When Co2Rh5Pt [I4/mmm] is calculated with PET-OMat-S (machine-learned potential), the volume is 13.6 Å³ per atom.